Simulation summary

Q: What does r²SCAN give for Ti7V2Sn2C8 (P-3m1) (face: (0 1 7))?
A: The surface energy of the lowest termination of (017) is 1.40 J/m² and the work function of the lowest termination of (017) is 4.26 eV.